Computed values

According to r²SCAN, ZrPtZn [Cmcm] has a mean Bader basin volume (Zr) of 13.6 Å³, a mean Bader basin volume (Pt) of 24.3 Å³ and a mean Bader basin volume (Zn) of 14.3 Å³.